DFT results

Within LDA (VWN), Ag substituting for Ta in KTaO3 (Pm-3m) (25% Ag) (remark: doubtful: the moment doesn't fit the electron count, so bands are partly filled on this k-mesh) is found to have a M_tot per cell of 0.686 μ_B and a largest single-site spin moment (m_max) of 0.086 μ_B.
Within r²SCAN+rVV10, V substituting for Bi in Ba2BiTaO6 (R-3) (1 in 4) is found to have a M_tot per cell of 2 μ_B and a largest single-site spin moment (m_max) of 1.702 μ_B.
Within PBEsol, Re substituting for Si (ReSi) in α-quartz O2Si (P3221) (1 out of 9) is found to have a M_tot per cell of 1 μ_B.
Within PBEsol, Na substituting for Mo in La2MoO6 (I41/acd) (1 in 4) (remark: doubtful: the cell isn't fully relaxed) is found to have a M_tot per cell of 5 μ_B and a largest single-site spin moment (m_max) of 0.788 μ_B.
P substituting for O (PO) in hexagonal KO2Sc (P63/mmc) (1 out of 16) was studied in PBEsol, where its M_tot per cell equals 1 μ_B and its largest single-site spin moment (m_max) equals 0.484 μ_B.
Within r2SCAN, neutral antisite Li on the Ca sublattice (LiCa) (8-fold site) in monoclinic Ca3Li4N6Si2 (C2/m) (supercell of 30 atoms) (remark: doubtful: the moment doesn't fit the electron count, so bands are partly filled on this k-mesh) is found to have a M_tot per cell of 0.668 μ_B and a largest single-site spin moment (m_max) of 0.056 μ_B.
Within MVS, As substituting for Ni (site 2 of 2) in alpha-NiMoO4 (C2/m) (1 in 4) (remark: doubtful: the moment doesn't fit the electron count, so bands are partly filled on this k-mesh) is found to have a M_tot per cell of 6.12 μ_B and a largest single-site spin moment (m_max) of 1.661 μ_B.
A neutral vacant H site (VH) in monoclinic H2O13Ti6 (C2/m) (supercell of 42 atoms) was studied in r²SCAN+D3(BJ), where its M_tot per cell equals 1 μ_B and its largest single-site spin moment (m_max) equals 0.706 μ_B.